We ran r2SCAN with HSE06 band edges on a S-on-Si antisite defect (S_Si) in Y4Si2O7S3 (I4_1/amd) (optimal growth conditions for forming the defect) (remark: further charges may be stable) and found that its formation energy with the Fermi level at midgap is 3.88 eV. When a (102)-oriented Cu2GaBSe4 surface (I-4) (terminated by Se over Cu2GaBSe2) is calculated with r²SCAN, the mean E_surf is 0.41 J m-2, the E − E_VBM of occupied surface states is 0.11 eV, the energy separation of unfilled surface states below the conduction-band bottom is 0.38 eV and the tensile surface stress averaged over both faces and all in-plane directions is 0.4 N/m. When a P-on-Se antisite defect (P_Se) in CdIn4P4Se (R3m) is calculated with r2SCAN+rVV10 with HSE06 band edges, the acceptor level (0/-) above Ev is 0.06 eV and the acceptor level (0/-) below Ec is 1.19 eV. We ran r2SCAN with HSE06 band edges on a Sr monovacancy (V_Sr) in SrSnSi3O9 (P-6c2) (optimal growth conditions for forming the defect) (remark: further charges may be stable) and found that its E_f(q = -1, EF = E_VBM) is 6.23 eV and its E_f(q = -2, EF = E_VBM) is 8.31 eV. When a (011)-oriented TiFe6Al6 surface (Immm) (terminated by half a layer of Fe over 2 Al) is calculated with r²SCAN, the half the trace of the surface stress tensor (tensile positive) is 1.4 N/m. When a K atom occupying a Ba lattice site (K_Ba) in BaZnF4 (Cmc2_1) (optimal growth conditions for forming the defect) is calculated with r2SCAN with HSE06 band edges (remark: further charges may be stable), the formation energy with the Fermi level at midgap is -1.19 eV. We ran r2SCAN with HSE06 band edges on a Li interstitial defect (Li_i) in high-temperature Y(BH4)3 and found that its unpaired electron count at charge +1 is 0.00 and its unpaired electron count at charge 0 is 1. We ran PBE0 on the Zn-H pair (Zn_In–H_i) in bixbyite In2O3 (Ia-3) and found that its E_bind (positive = bound) for Zn_In^0 + H_i^+ → (Zn_In-H_i)^+ is 0.48 eV and its E_bind (positive = bound) for Zn_In^- + H_i^+ → (Zn_In-H_i)^0 is 0.86 eV.